Within DFT-HSE06, InAgPdCo [Pmmm] (+4.5% shear strain between [001] and [010]) is found to have a lowest Γ-point phonon frequency excluding acoustic modes (imaginary reported as negative) of 96.56 cm⁻¹.
Within DFT-r2SCAN, full-Heusler AlFe$_{2}$Ta (at 4 GPa) is found to have a lowest Γ-point phonon frequency excluding acoustic modes (imaginary reported as negative) of 229.6 cm⁻¹, a lattice thermal conductivity (κ$_{xx}$ + κ$_{yy}$ + κ$_{zz}$)/3 at 300 K of 38.00 W/m·K and an isotopically pure lattice thermal conductivity κ$_{pure}$ at 300 K, averaged over x, y and z of 38.54 W/m·K.
Within DFT-r2SCAN, InAlPBi [Pmc21] (remark: metallic, and in good metals electrons carry most of the heat; the lattice part leaves out scattering by electrons, so may be too high) is found to have a lowest Γ-point phonon frequency excluding acoustic modes (imaginary reported as negative) of 23.03 cm⁻¹, a lattice thermal conductivity (κ$_{xx}$ + κ$_{yy}$ + κ$_{zz}$)/3 at 300 K of 9.440 W/m·K and an isotopically pure lattice thermal conductivity κ$_{pure}$ at 300 K, averaged over x, y and z of 9.446 W/m·K.
Within DFT-PBEsol, Sc$_{2}$BaO$_{2}$ [I4/mmm] is found to have a lowest Γ-point phonon frequency excluding acoustic modes (imaginary reported as negative) of 44.53 cm⁻¹.
wurtzite BeTe [P6$_{3}$mc] (at 2 GPa) was studied in DFT-r2SCAN, where its lowest Γ-point phonon frequency excluding acoustic modes (imaginary reported as negative) equals 69.13 cm⁻¹, its lattice thermal conductivity (κ$_{xx}$ + κ$_{yy}$ + κ$_{zz}$)/3 at 300 K equals 72.70 W/m·K, its phonon thermal conductivity κ$_{ph}$ in the plane normal to c at 300 K equals 73.73 W/m·K, its c-axis phonon thermal conductivity κ$_{ph}$ at T = 300 K equals 70.63 W/m·K and its isotopically pure lattice thermal conductivity κ$_{pure}$ at 300 K, averaged over x, y and z equals 148.3 W/m·K.
MgTlSb [P4/nmm] was studied in DFT (LDA), where its lowest Γ-point phonon frequency excluding acoustic modes (imaginary reported as negative) equals 40.38 cm⁻¹.
Ir$_{5}$V [Cmmm] was studied in DFT-r2SCAN, where its lowest Γ-point phonon frequency excluding acoustic modes (imaginary reported as negative) equals 110.3 cm⁻¹.
Al$_{2}$Ga$_{3}$N$_{3}$Sb$_{2}$ [R3m] was studied in PET-OMAD-S (machine-learned potential), where its lowest Γ-point phonon frequency excluding acoustic modes (imaginary reported as negative) equals -27.15 cm⁻¹.
Within DFT-PBEsol, Rh$_{7}$Ti [Fm$\bar{3}$m] (+2% biaxial strain in the (001) plane) is found to have a lowest Γ-point phonon frequency excluding acoustic modes (imaginary reported as negative) of 110.1 cm⁻¹.
Zn$_{2}$Mg$_{3}$Se$_{2}$Te$_{3}$ [R3m] (+2% biaxial strain in the (10-10) plane) was studied in DFT-PBEsol, where its lowest Γ-point phonon frequency excluding acoustic modes (imaginary reported as negative) equals 26.33 cm⁻¹.
Within DFT-PBEsol, Cu$_{3}$AgNi [Imm2] is found to have a lowest Γ-point phonon frequency excluding acoustic modes (imaginary reported as negative) of 102.8 cm⁻¹.
Y2CuIn [Fm-3m] was studied in PET-OMat-S (machine-learned potential), where its lowest Γ-point phonon frequency excluding acoustic modes (imaginary reported as negative) equals 38.94 cm⁻¹.
Within SevenNet-l3i5 (machine-learned potential), Ga$_{4}$NP$_{2}$Sb [R3m] is found to have a lowest Γ-point phonon frequency excluding acoustic modes (imaginary reported as negative) of 34.56 cm⁻¹.
Cd$_{2}$MgS$_{2}$Te [P3m1] (at 3 GPa) was studied in DFT-r2SCAN, where its lowest Γ-point phonon frequency excluding acoustic modes (imaginary reported as negative) equals 27.43 cm⁻¹.
Within DFT-PBEsol, CdZn2Te3 [P3m1] is found to have a lowest Γ-point phonon frequency excluding acoustic modes (imaginary reported as negative) of 30.28 cm⁻¹.
Within SevenNet-0+D3(BJ) (machine-learned potential), HfScSbO$_{6}$ [P312] is found to have a lowest Γ-point phonon frequency excluding acoustic modes (imaginary reported as negative) of 78.27 cm⁻¹.